* Al(CH₃)₃ adsorbed on the CO-precovered (4.3 nm⁻²), Al/Ni-terminated NiAl(110) surface, simulation cell of 0.94 nm² in the surface plane: rev-vdW-DF2 shortest Al-Ni distance (adsorbate Al, surface Ni) 2.49 angstrom, shortest Al(adsorbate)–Al(surface) bond length 2.77 angstrom, shortest C-Al distance (adsorbate C, surface Al) 2.19 angstrom, r_max(Al–C), adsorbate-internal bonds 2.24 angstrom